With r²SCAN, we obtain for the (10-10) face of hexagonal scandium iron germanide ScFeGe (P-62m, hexagonal) (top layer Sc, then Ge) an outer atoms move out from slab middle (Sc) of -0.15 Å.
With r²SCAN, we obtain for the (100) surface of full-Heusler Ni2HfSn (Fm-3m) (ending in half a plane of Ni over HfSn) an outer atoms move out from slab middle (Ni) of -0.32 Å.
With r²SCAN, we obtain for the (101) face of tetragonal BeZnGe2As4 (I-42m, tetragonal) (top layer a half layer of Zn, then As) an outer atoms move out from slab middle (Zn) of -0.76 Å.
With r²SCAN, we obtain for the (100) face of L21 Ni2NbGa (top layer a half layer of Ni, then NbGa) an outer atoms move out from slab middle (Ni) of -0.27 Å.
With r²SCAN+U, we obtain for the (11-1) face of monoclinic silver copper chromium fluoride AgCuCrF6 (C2/c, monoclinic) (top layer a half layer of Ag, then F and Cu) an outer atoms move out from slab middle (Ag) of -0.23 Å.
Calculations on the (110) face of orthorhombic Cs2Al2As2O7 (Imm2, orthorhombic) (top layer a half layer of CsO2, then As) with r²SCAN yield an outer atoms move out from slab middle (Cs) of 0.19 Å.
Calculations on the (100) face of monoclinic La6P2Se3S (C2/m, monoclinic) (top layer La2PSe, then La2SeS) with r²SCAN+rVV10 yield an outer atoms move out from slab middle (La) of -0.15 Å, an outer atoms move out from slab middle (P) of 0.02 Å and an outer atoms move out from slab middle (Se) of 0.12 Å.
Calculations on the (10-10) face of hexagonal Zr-Rh-Sn compound ZrRhSn (P-62c, hexagonal) (top layer Zr, then Zr and 2 Rh) with r²SCAN yield an outer atoms move out from slab middle (Zr) of -0.32 Å.
Calculations on the (010) face of orthorhombic Sr(VO)2(PO4)2 (Fdd2, orthorhombic) (top layer V, then 2 O) with r²SCAN+U yield an outer atoms move out from slab middle (V) of -0.69 Å.
Calculations on the (111) surface of C15 LuRh2 (Fd-3m) (ending in half a plane of Rh over Lu) with r²SCAN yield an outer atoms move out from slab middle (Rh) of -0.03 Å.
With r²SCAN+rVV10, we obtain for the (010) face of monoclinic LuPS4 (P21/c, monoclinic) (top layer a half layer of S, then a half layer of S, Lu, PS, 2 S, PS, Lu, 2 S, 2 S and Lu) an outer atoms move out from slab middle (S) of -0.27 Å.
Calculations on the (100) surface of K2NaTlO3 (P21/c) (ending in K over Na) with r²SCAN yield an outer atoms move out from slab middle (K) of -0.12 Å.
Calculations on the (001) surface of AuPO4 (C2/c) (ending in half a plane of Au over O) with r²SCAN yield an outer atoms move out from slab middle (Au) of -0.47 Å.
With r²SCAN, we obtain for the (10-10) face of hexagonal manganese palladium silicide MnPdSi (P-62m, hexagonal) (top layer Mn, then Si) an outer atoms move out from slab middle (Mn) of -0.17 Å.
Calculations on the (10-10) face of hexagonal Sc-Pt-Sn compound ScPtSn (P-62c, hexagonal) (top layer Sc, then Sc and 2 Pt) with r²SCAN yield an outer atoms move out from slab middle (Sc) of -0.28 Å.
Calculations on the (001) face of CrB-type SrGe (top layer a half layer of SrGe, then SrGe) with r²SCAN yield an outer atoms move out from slab middle (Sr) of -0.01 Å and an outer atoms move out from slab middle (Ge) of -0.15 Å.
With r²SCAN+rVV10, we obtain for the (100) face of monoclinic C14H16CdN2O6S (C2/c, monoclinic) (top layer 2 H, then C2H, H and H) an outer atoms move out from slab middle (H) of 0.02 Å.
Calculations on the (101) face of tetragonal BeGeSb2 (I-42d, tetragonal) (top layer a half layer of Sb, then Be) with r²SCAN+rVV10 yield an outer atoms move out from slab middle (Sb) of -0.11 Å.
Calculations on the (10-10) face of hexagonal hafnium sulfide Hf2S (P63/mmc, hexagonal) (top layer a half layer of S, then Hf) with r²SCAN yield an outer atoms move out from slab middle (S) of 0.07 Å.
With r²SCAN+U, we obtain for the (001) surface of KNiGa2(PO4)3·2H2O (C2/c) (ending in O over half a plane of H and OH) an outer atoms move out from slab middle (O) of 0.69 Å.
With r²SCAN+U, we obtain for the (100) face of tetragonal Zn2VO(PO4)2 (I4cm, tetragonal) (top layer a half layer of VO, then O) an outer atoms move out from slab middle (V) of -1.11 Å and an outer atoms move out from slab middle (O) of 0.36 Å.
Calculations on the (010) face of monoclinic Ba5Cd2Sb4O2 (C2/m, monoclinic) (top layer Ba5Cd2Sb4O2, then Ba5Cd2Sb4O2) with r²SCAN+rVV10 yield an outer atoms move out from slab middle (Cd) of -0.09 Å and an outer atoms move out from slab middle (O) of -0.26 Å.
With r²SCAN, we obtain for the (101) face of α-ThSi2-type CaSi2 (top layer Ca, then Si) an outer atoms move out from slab middle (Ca) of -0.29 Å.
Calculations on the (11-20) face of rhombohedral bismuth scandium oxide Bi3ScO6 (R-3, rhombohedral) (top layer Bi, then O) with r²SCAN yield an outer atoms move out from slab middle (Bi) of -0.19 Å.
With r²SCAN, we obtain for the (100) surface of BaUTiO6 (P21/c) (ending in Ba over O) an outer atoms move out from slab middle (Ba) of -0.37 Å.
Calculations on the (101) face of tetragonal KNa2BN2 (I4/mmm, tetragonal) (top layer a half layer of K, then Na) with r²SCAN yield an outer atoms move out from slab middle (K) of -0.35 Å.
With r²SCAN, we obtain for the (001) surface of Zn2Te3O8 (C2/c) (ending in O over Te) an outer atoms move out from slab middle (O) of 0.01 Å.
With r²SCAN, we obtain for the (010) surface of CaMg2Ga2N4 (Cm) (ending in CaMg2Ga2N4 over CaMg2Ga2N4) an outer atoms move out from slab middle (Ca) of -0.28 Å.
Calculations on the (01-12) face of rhombohedral nickel palladium fluoride NiPdF6 (R-3, rhombohedral) (top layer a half layer of F, then 2 F and NiPd) with r²SCAN+U yield an outer atoms move out from slab middle (F) of 0.01 Å.
With r²SCAN, we obtain for the (10-10) face of α-quartz SiO2 (P3221, trigonal) (top layer Si, then O) an outer atoms move out from slab middle (Si) of -0.68 Å.
Calculations on the (001) surface of Mg3SeS2 (Immm) (ending in half a plane of MgSe over S) with r²SCAN yield an outer atoms move out from slab middle (Mg) of -0.36 Å and an outer atoms move out from slab middle (Se) of 0.05 Å.
Calculations on the (111) face of Cu2MnAl Heusler alloy (top layer a half layer of Mn, then Cu) with r²SCAN yield an outer atoms move out from slab middle (Mn) of -0.12 Å.